Calculated properties

rev-vdW-DF2 run on the reaction Si(CH3)2* → SiCH3* + CH3* on Mo(110) (remark: not checked against measurements) finished: reaction energy (each species adsorbed separately) = -0.90 eV
r2SCAN+rVV10//rev-vdW-DF2 run on reaction Ru(Me-amd)2* + O* → Ru(CH3NC(CH3)NCH2)(Me-amd)* + OH* on Ru(10-11), Me-amd: N,N'-dimethylacetamidinate (remark: this method puts whole depositions too far uphill) finished: reaction energy (each species adsorbed separately) = 0.16 eV